First-principles data

r2SCAN run on rock-salt SSr in Fm-3m, #225, P-on-S substitution (PS), 1/27 substitution finished: lattice constant a = 6.051 Å, mean distance from the doped site to its 6 nearest neighbours = 3.066 Å, change in volume per atom = 0.381 %
PBEsol run on L21 AlNbNi2, Zr-on-Nb substitution (ZrNb), 1/8 substitution finished: lattice constant a = 5.941 Å, mean distance from the doped site to its 8 nearest neighbours = 2.641 Å, change in volume per atom = 0.842 %
PBEsol run on Ba2BiSb2 in C2/m, #12 finished: lattice constant a = 8.893 Å, lattice constant b = 9.987 Å, lattice constant c = 4.778 Å
rev-vdW-DF2 run on PbSe3Zr in Cm, #8 finished: lattice constant a = 6.696 Å, lattice constant b = 3.868 Å, lattice constant c = 10.72 Å, density = 6.546 g/cm³, mean distance to the nearest neighbour = 2.742 Å, mean distance from Se to its 3 nearest neighbours = 2.743 Å
PBE run on GeMgO6SiZn in R3, #146 finished: lattice constant a = 4.910 Å, lattice constant c = 13.90 Å
PBE run on CdMgO3Zn in Imm2, #44, Sb-on-Cd substitution (SbCd), 1/5 substitution finished: lattice constant a = 3.381 Å, lattice constant b = 3.407 Å, lattice constant c = 14.47 Å, mean distance from the doped site to its 4 nearest neighbours = 2.160 Å, change in volume per atom = 1.206 %
r2SCAN+D3(BJ) run on Al4SSe3 in P3m1, #156 finished: lattice constant a = 7.393 Å, lattice constant c = 16.28 Å
PBEsol run on MoTa2W in C2/m, #12, Bi-on-W substitution (BiW), dopant: Bi, 20% finished: lattice constant a = 5.615 Å, lattice constant b = 9.049 Å, lattice constant c = 2.826 Å, mean distance from the doped site to its 8 nearest neighbours = 2.878 Å, change in volume per atom = 2.506 %